DFT (LDA) run on Nb4Pt in C2/m finished: calculated band gap = 0.00 eV
PET-OMat-S (machine-learned potential) run on tetragonal VTaNb in I4mm finished: formation energy = 0.04 eV/atom